First-principles data

crystal, system, method, remark, "ε(+1/0) − E_VBM, a-In3GaZn2O8 [eV]"
interstitial F near the interface of amorphous HfO2 on amorphous In3GaZn2O8, "0.6 Å into the amorphous HfO2 from interface 2, bonded to 1 Hf at charge +1, bonded to 2 Hf at charge -1", TASK, one site in one model; a metastable level in HSE06; includes a wider rearrangement of the stack; involves a charge at which the stack's own anions bond to each other; not converged with the cell's size; the same calculation in HSE06 missed its lab check, 0.35